First-principles data

We ran PET-MAD-S 1.6 (machine-learned potential) on AuBr₆Cu (R3̄, No. 148) and found that its E_f is -0.3 eV per atom.